Simulation summary

crystal, symmetry, system, functional, remark, "calculated Eg,surf [eV]"
(101) C₆H₆CdN₁₀O₂S surface, "P1̄, No. 2", "top layer 2 O (out of C₂H₂O₂N), then S (out of NS), N (out of NS), N, HN₂, C₂H₂N (out of C₂H₂O₂N) and CHN", r2SCAN+rVV10, -, 2.63
(010) BaAu₂GeS₄ surface, "C222₁, No. 20", "top layer Ba, then 2 S", DFT (r2SCAN), -, 1.26
(010) beta-chromium arsenate surface, -, "top layer a half layer of Cr, then O", r2SCAN+U, -, 1.80
(105) Ba₃Mo₂O₇ surface, "I4/mmm, No. 139", "top layer O, then a half layer of O, O and Ba", r2SCAN+U, -, 0.66
(101̄1) Sc₃MoO₆ surface, "R3̄, No. 148", "top layer a half layer of Mo, then O", r2SCAN+U, -, 2.33
(100) YGaF₆ surface, "Fm3̄m, No. 225", "top layer F, then YGaF₄", DFT (r2SCAN), -, 5.92
(121) orthorhombic antiperovskite Ca₃GeO surface, "Pnma, No. 62", "top layer 4 Ca, then Ca", DFT (r2SCAN), "The ionisation energy lies outside the usual range, so it may be wrong", 0.16
(111̄) Zr(C₂O₄)(OH)₂ surface, "C2/c, No. 15", "top layer H, then O", DFT (r2SCAN), -, 3.76
Sm2O2Se, P-3m1, "(0001) surface, ending in O over Sm", DFT (r2SCAN), 4f levels left out, 2.50
MgSO4, Pnma, "(021) surface, ending in 0.5 O (out of MgSO2) over half a plane of O, half a plane of O, MgSO1.5 (out of MgSO2) and O", DFT (r2SCAN), -, 5.99
Ba2Ca(HPO4)2(H2PO4)2, P21/c, "(011) surface, ending in BaHO2 over HO", DFT (r2SCAN), -, 5.65
(110) rubidium indium pyrophosphate surface, "P2₁/c, No. 14", "top layer O, then a half layer of Rb₂O₂ and Rb", DFT (r2SCAN), -, 3.66
(010) C₇H₈CuIN₂O surface, "P1̄, No. 2", "top layer H (out of CH), then 2 H, C, H, CO, C, CNH₂, C, C (out of CH) and CH", r2SCAN+rVV10, -, 1.71
RuMo2S4, P-1, "(100) surface, ending in S over MoS", DFT (r2SCAN), -, 0.68
(111) cesium dodecaborate surface, "Fm3̄, No. 202", "top layer 3 H, then Cs", DFT (r2SCAN), -, 5.92
(110) Mg₄VO₅ surface, "I4/m, No. 87", "top layer a half layer of VO, then MgO", r2SCAN+U, -, 0.79